DFT results

WIn2Ba3O9 (P-3m1, no. 164) by DFT-HSE06 => calculated Eg^dir 3.86 eV
MgAg2SiSe2S2 (C2, no. 5) by DFT-r2SCAN => E_form -0.68 eV/atom
Sn2SeS (Pmc21, no. 26) by r2SCAN+rVV10 => E_form -0.49 eV/atom
Sr3Fe2O5 (Immm), u: 10.1, double counting: following, kelvin: 600 by PBEsol+DMFT at 600 K with U = 10.1 eV => magnetic-ion contribution to the states at the poorer edge of the DMFT gap (0 if there is no gap or a wide band sets it) 64 %
L10 GaTi by PBEsol+DMFT at 600 K with a fixed double counting, paramagnetic => energy gap from paramagnetic DMFT 0.0 eV, mass enhancement m*/m from DFT+DMFT 1.30, DMFT Sommerfeld coefficient Cel/T per formula unit 4.4 mJ/(mol K²), maximum instantaneous local moment along a single axis (DMFT) 1.64 μB, largest long-lived local moment along one axis in paramagnetic DMFT 0.26 μB
Ba4In6O13 (Iba2), (010) surface by DFT-r2SCAN => surface energy 1.09 J/m²
Ge2As2Te5 (P-3m1) by G0W0@HSE06 with spin-orbit coupling => E_inv (G0W0, negative for inverted bands) 0.44 eV, G0W0 class margin 0.44 eV
LaLi3As2 (P-3m1, no. 164) by DFT-HSE06 => calculated Eg^dir 1.36 eV, mass per unit volume 4.48 g/cm^3, ΔE vs. competing phases -23 meV per atom
Th2NiSi2 (C2/m) by DFT-r2SCAN => mass per unit volume 8.94 g/cm^3, ΔE vs. competing phases 20 meV per atom, cohesive energy 5.98 eV/atom, total DOS at the Fermi energy 0.51 per eV per atom
Sr7Hf(BO3)6 (R-3), no spin by DFT-r2SCAN => E_form -3.13 eV/atom
SrC4H4O6·H2O (P21, no. 4) by r2SCAN+rVV10 => modulus of rigidity 18 GPa, elastic modulus 45 GPa
MnZnCdTe3 (1 1 6) surface (Imm2, no. 44) by r2SCAN+rVV10 => surface energy 0.44 J/m²
Cu3SiO4 (Cmme) by r2SCAN+U => maximum local moment m_max 0.68 μB, saturation magnetic polarisation Js 0.00 T, ferromagnetic stabilization energy relative to the lowest competing magnetic order -19 meV per magnetic atom
c-ZrO2 by DFT-r2SCAN => modulus of rigidity 116 GPa, elastic modulus 302 GPa [lab value: Young's modulus 200 GPa (cubic, ceramic, 293 K); ZrO2 (monoclinic, P21/c): shear modulus 96 GPa (polycrystal, 298 K)]
ZnTi3O (Pm-3m, no. 221) by DFT-r2SCAN => E_form -1.24 eV/atom
Bi4As2Se3 (P-3m1, no. 164) by DFT-HSE06 => calculated Eg^dir 0.44 eV
Ga4V8CN3 (P-3m1, no. 164) by DFT-r2SCAN => maximum local moment m_max 0.78 μB, saturation magnetic polarisation Js 0.00 T, magnitude of the spin polarization at the Fermi level 0.00 %, ferromagnetic stabilization energy relative to the lowest competing magnetic order -5 meV per magnetic atom
VTeS (C2/m, no. 12) by r2SCAN+rVV10 (remark: the magnetic order is undecided) => maximum local moment m_max 1.33 μB, saturation magnetic polarisation Js 0.00 T, magnitude of the spin polarization at the Fermi level 0.00 %, ferromagnetic stabilization energy relative to the lowest competing magnetic order -1 meV per magnetic atom
VCrO4-III by r2SCAN+U => compression modulus 109 GPa [lab value: bulk modulus 63 GPa (VCrO4-type)]
NiAs-type ScTe by r2SCAN+D4 => modulus of rigidity 39 GPa, elastic modulus 98 GPa
KBaAlH6 (Pnma) by DFT-r2SCAN => E_form -0.43 eV/atom
CuRh2Ba (R3m, no. 160) by DFT-r2SCAN => compression modulus 78 GPa
Ni4CaP3 (Pnma, no. 62) by DFT-r2SCAN => volume 14.0 Å3/atom
D023 Al3Hf (I4/mmm, no. 139) by revTPSS => net magnetization 0.00 μ_B/atom
Mg4TeSe3 (R3m), (11-20) surface by r2SCAN+rVV10 => surface energy 0.55 J/m²
TiCd2O4 (Fd-3m, no. 227) by DFT-r2SCAN => volume 13.0 Å3/atom
CuHfGeAs (P4/nmm, no. 129) by DFT-r2SCAN => compression modulus 130 GPa
Fe6GeB2 (1 1 -1) surface (C2/m, no. 12) by DFT-r2SCAN => surface energy 2.10 J/m²
Ni5O8 (R-3m, no. 166) by r2SCAN+DMFT at 600 K, paramagnetic => maximum instantaneous local moment along a single axis (DMFT) 1.89 μB, largest long-lived local moment along one axis in paramagnetic DMFT 1.84 μB
Pt5Rh (P4/mmm, no. 123), spin-unpolarized by DFT-r2SCAN => volume 15.0 Å3/atom
spinel Sn3N4 (Fd-3m, no. 227), compare: elements by DFT (LDA) => V_LDA 12.90 Å3/atom, E_form calculated within the LDA -0.081 eV/atom
Sr3Co2O6 (C2/m) by DFT-HSE06 => Young's modulus E from the HSE06 hybrid functional 140 GPa, shear modulus (HSE06) 54 GPa, HSE06 bulk modulus 112 GPa, ratio of Young's modulus to density 26.4 GPa cm³/g